Compound, Space group, Functional, Shear modulus μ [GPa], Elastic modulus (E) [GPa]
elpasolite Cs2NaLaF6, "Fm-3m, no. 225", r2SCAN, 18, 45
IrIn3, Cmcm, r2SCAN, 33, 89
NaHf5Ti2Si7Te7, "C2/c, no. 15", r2SCAN, 19, 47
Yb6Cu22Al, "Fm-3m, no. 225", r2SCAN, 47, 121
Ba5Sc2NbO9Br2, "P4mm, no. 99", r²SCAN+rVV10, 45, 112
ZrSiSb, "P4/nmm, no. 129", r2SCAN, 88, 209
Ti5Ru4, P-3m1, r2SCAN, 106, 271
Mg2RuH6, "Fm-3m, no. 225", r2SCAN, 57, 139
Pd3Ga7, "Im-3m, no. 229", r2SCAN, 48, 125
Ni8N, Pmma, r2SCAN, 75, 202
Sc6Ta2C7, Fm-3m, LDA, 143, 346
Pd4B, "P63/mmc, no. 194", r2SCAN, 42, 118